{"formula": "Cs2CeI5Br", "sg": "Cm, no. 8", "xc": "r2SCAN", "remark": "doubtful", "m_h* (harmonic average over directions) [m₀]": 1.171}
{"formula": "ordered Si0.5Ge0.5O2", "sg": "P2221, no. 17", "case": "4/4 superlattice", "xc": "PBEsol", "m_h* (harmonic average over directions) [m₀]": 5.302}
{"formula": "ordered ZnSe0.25Te0.75", "sg": "R3m, no. 160", "xc": "LDA", "m_h* (harmonic average over directions) [m₀]": 0.183}
{"formula": "cubic BAs", "sg": "F-43m, no. 216", "xc": "r2SCAN", "m_h* (harmonic average over directions) [m₀]": 0.218, "optical transition energy (median) [eV]": 5.993}
{"formula": "GeAsSe", "sg": "C2/m", "xc": "TM", "m_h* (harmonic average over directions) [m₀]": 0.410}
{"formula": "α-cristobalite SiO2", "sg": "P41212, no. 92", "xc": "HSE06", "m_h* (harmonic average over directions) [m₀]": 1.654}
{"formula": "Sc2InAlN4", "sg": "Pm", "xc": "PBEsol", "remark": "doubtful", "m_h* (harmonic average over directions) [m₀]": 1.002}
{"formula": "Rb2CuAuC4", "sg": "P4/mmm, no. 123", "case": "1/1 superlattice", "xc": "PBEsol+D3", "m_h* (harmonic average over directions) [m₀]": 0.814}
{"formula": "MgGa2Se4", "sg": "P-42m, no. 111", "xc": "TM", "remark": "doubtful", "m_h* (harmonic average over directions) [m₀]": 0.857}
{"formula": "Li2Nb2FeRuPb2", "sg": "P-4m2, no. 115", "case": "1/1 superlattice", "xc": "LDA", "m_h* (harmonic average over directions) [m₀]": 0.995}
{"formula": "Ag2AlGaS4", "sg": "I-4", "case": "1 + 1 superlattice", "xc": "SCAN", "m_h* (harmonic average over directions) [m₀]": 0.756}
{"formula": "MgAl2Se2S2", "sg": "C2, no. 5", "case": "1/1 superlattice", "xc": "r2SCAN", "m_h* (harmonic average over directions) [m₀]": 1.219}
{"formula": "MgAl2Se4", "sg": "I-4, no. 82", "xc": "PBEsol", "m_h* (harmonic average over directions) [m₀]": 0.994, "shear modulus (VRH average) [GPa]": 18.85, "Hill-averaged Young's modulus [GPa]": 48.12, "C11 [GPa]": 51.89, "C12 [GPa]": 22.65, "C13 [GPa]": 31.19}
{"formula": "ZrTiSi2O8", "sg": "Pmma", "case": "2 + 2 superlattice", "xc": "HSE06", "m_h* (harmonic average over directions) [m₀]": 2.126}
{"formula": "ZnCdTaN3", "sg": "Cm, no. 8", "case": "2/2 superlattice", "xc": "PBEsol", "m_h* (harmonic average over directions) [m₀]": 1.296}
{"formula": "LiNbO3-type MgTiO3", "xc": "MS-B86bl", "m_h* (harmonic average over directions) [m₀]": 1.933}
{"formula": "RhSbS", "sg": "P213", "xc": "r2SCAN", "m_h* (harmonic average over directions) [m₀]": 0.417}
{"formula": "ordered Rb0.5K0.5HSO3", "sg": "P-1, no. 2", "case": "2/2 superlattice", "xc": "PBEsol", "remark": "doubtful", "m_h* (harmonic average over directions) [m₀]": 4.803}
{"formula": "ordered LiAuSe0.5S0.5", "sg": "Amm2, no. 38", "case": "1/1 superlattice", "xc": "TM", "m_h* (harmonic average over directions) [m₀]": 0.491}
{"formula": "ordered ZnTe0.25S0.25Se0.5", "sg": "P2221, no. 17", "case": "2/2 superlattice", "xc": "PBEsol", "m_h* (harmonic average over directions) [m₀]": 0.240}
{"formula": "BeHgSiGeAs4", "sg": "I-4, no. 82", "case": "1/1 superlattice", "xc": "EV93", "m_h* (harmonic average over directions) [m₀]": 0.162}
{"formula": "ordered RbAlAs0.5P0.5", "sg": "P2/m, no. 10", "case": "1/1 superlattice", "xc": "PBEsol", "m_h* (harmonic average over directions) [m₀]": 0.438}
{"formula": "ordered AgAl0.5Ga0.5O2", "sg": "P-3m1, no. 164", "case": "3/3 superlattice", "xc": "HSE06", "m_h* (harmonic average over directions) [m₀]": 0.982}
{"formula": "NaSrZnBi", "sg": "F-43m, no. 216", "xc": "PBEsol", "remark": "doubtful: the gap is so narrow that the bands may be inverted", "m_h* (harmonic average over directions) [m₀]": 0.209}